First-principles data

Within DD-r2SCANH with spin-orbit coupling, TlAsO2 (#29) is found to have a difference between the lowest direct and fundamental band gaps (E_dir − Eg) in DD-r2SCANH of 0.25 eV.

Within DD-r2SCANH with spin-orbit coupling, Rh2O3(II)-type In2O3 is found to have a difference between the lowest direct and fundamental band gaps (E_dir − Eg) in DD-r2SCANH of 0.00 eV.

Within DD-r2SCANH with spin-orbit coupling, AlZnCdSbTe2 (#8) is found to have a difference between the lowest direct and fundamental band gaps (E_dir − Eg) in DD-r2SCANH of 0.00 eV.

Within DD-r2SCANH with spin-orbit coupling, Zn3In2F8 (C2/m) is found to have a difference between the lowest direct and fundamental band gaps (E_dir − Eg) in DD-r2SCANH of 0.46 eV.

Within DD-r2SCANH, KNO2 (#14) is found to have a difference between the lowest direct and fundamental band gaps (E_dir − Eg) in DD-r2SCANH of 0.07 eV.

ZnMg2Te3 (#9) was studied in DD-r2SCANH with spin-orbit coupling, where its difference between the lowest direct and fundamental band gaps (E_dir − Eg) in DD-r2SCANH equals 0.00 eV.

Al2SrO4 (#4) was studied in DD-r2SCANH with spin-orbit coupling, where its difference between the lowest direct and fundamental band gaps (E_dir − Eg) in DD-r2SCANH equals 0.09 eV.

BaLu2Te4 (Pnma) was studied in DD-r2SCANH with spin-orbit coupling, where its difference between the lowest direct and fundamental band gaps (E_dir − Eg) in DD-r2SCANH equals 0.00 eV.

ZrOTe (P4/nmm) was studied in DD-r2SCANH with spin-orbit coupling, where its difference between the lowest direct and fundamental band gaps (E_dir − Eg) in DD-r2SCANH equals 0.26 eV.

Ga4TeSe3 (#186) was studied in DD-r2SCANH with spin-orbit coupling, where its difference between the lowest direct and fundamental band gaps (E_dir − Eg) in DD-r2SCANH equals 0.00 eV.

Cd2O3H2 (#164) was studied in DD-r2SCANH with spin-orbit coupling, where its difference between the lowest direct and fundamental band gaps (E_dir − Eg) in DD-r2SCANH equals 0.00 eV.

scheelite-type WBaO4 was studied in DD-r2SCANH with spin-orbit coupling, where its difference between the lowest direct and fundamental band gaps (E_dir − Eg) in DD-r2SCANH equals 0.06 eV.

NbScCa2O6 (#14) was studied in DD-r2SCANH with spin-orbit coupling, where its difference between the lowest direct and fundamental band gaps (E_dir − Eg) in DD-r2SCANH equals 0.00 eV.

MgCaBaAs2 (#36) was studied in DD-r2SCANH with spin-orbit coupling, where its difference between the lowest direct and fundamental band gaps (E_dir − Eg) in DD-r2SCANH equals 0.26 eV.

CdK6Te4 (#186) was studied in DD-r2SCANH with spin-orbit coupling, where its difference between the lowest direct and fundamental band gaps (E_dir − Eg) in DD-r2SCANH equals 0.00 eV.

Within DD-r2SCANH with spin-orbit coupling, MgBaTe2 (#62) is found to have a difference between the lowest direct and fundamental band gaps (E_dir − Eg) in DD-r2SCANH of 0.00 eV.

Zn3Rb2O4 (#15) was studied in DD-r2SCANH with spin-orbit coupling, where its difference between the lowest direct and fundamental band gaps (E_dir − Eg) in DD-r2SCANH equals 0.00 eV.

Al2Cu2TeSe3 (#5) was studied in DD-r2SCANH with spin-orbit coupling, where its difference between the lowest direct and fundamental band gaps (E_dir − Eg) in DD-r2SCANH equals 0.00 eV.

pyroxene-type GaBiO3 was studied in DD-r2SCANH with spin-orbit coupling, where its difference between the lowest direct and fundamental band gaps (E_dir − Eg) in DD-r2SCANH equals 0.07 eV.

zinc-blende InP (F-43m) was studied in DD-r2SCANH with spin-orbit coupling, where its difference between the lowest direct and fundamental band gaps (E_dir − Eg) in DD-r2SCANH equals 0.00 eV.

Within DD-r2SCANH with spin-orbit coupling, SrGe6N8 (#44) is found to have a difference between the lowest direct and fundamental band gaps (E_dir − Eg) in DD-r2SCANH of 0.37 eV.

Within DD-r2SCANH with spin-orbit coupling, ZnBeTe2 (P-4m2) is found to have a difference between the lowest direct and fundamental band gaps (E_dir − Eg) in DD-r2SCANH of 0.31 eV.

Within DD-r2SCANH, ErSc(BO3)2 (R-3) (remark: 4f levels left out) is found to have a difference between the lowest direct and fundamental band gaps (E_dir − Eg) in DD-r2SCANH of 0.00 eV.

Mo2RuSe4 (#2) was studied in DD-r2SCANH with spin-orbit coupling, where its difference between the lowest direct and fundamental band gaps (E_dir − Eg) in DD-r2SCANH equals 0.00 eV.

HgBeSe2 (I-42d) was studied in DD-r2SCANH with spin-orbit coupling, where its difference between the lowest direct and fundamental band gaps (E_dir − Eg) in DD-r2SCANH equals 0.00 eV.

zinc-blende ZnS (#216) was studied in DD-r2SCANH with spin-orbit coupling, where its difference between the lowest direct and fundamental band gaps (E_dir − Eg) in DD-r2SCANH equals 0.00 eV.

Within DD-r2SCANH with spin-orbit coupling, AgCuGa2Te2Se2 (C2) is found to have a difference between the lowest direct and fundamental band gaps (E_dir − Eg) in DD-r2SCANH of 0.00 eV.

CdMg3S4 (#215) was studied in DD-r2SCANH with spin-orbit coupling, where its difference between the lowest direct and fundamental band gaps (E_dir − Eg) in DD-r2SCANH equals 0.00 eV.

Sn4SeS3 (#2) was studied in DD-r2SCANH with spin-orbit coupling, where its difference between the lowest direct and fundamental band gaps (E_dir − Eg) in DD-r2SCANH equals 0.39 eV.

Within DD-r2SCANH with spin-orbit coupling, Na2ZnSiO4 (Pc) is found to have a difference between the lowest direct and fundamental band gaps (E_dir − Eg) in DD-r2SCANH of 0.22 eV.

Within DD-r2SCANH with spin-orbit coupling, SrGa12O19 (P63mc) is found to have a difference between the lowest direct and fundamental band gaps (E_dir − Eg) in DD-r2SCANH of 0.00 eV.

Within DD-r2SCANH, B4C (#8) is found to have a difference between the lowest direct and fundamental band gaps (E_dir − Eg) in DD-r2SCANH of 0.32 eV.